{"compound": "missing Si atom near the interface of SiO2 with Si(001) (model 3)", "system": "7.6 Å into the Si from interface 1, at a site bonded to 4 Si", "method": "HSE", "remark": "one site in one model; this method missed its lab check", "isotropic Si-29 hyperfine coupling of the atom with the most spin (charge state +1) [MHz]": -264.9}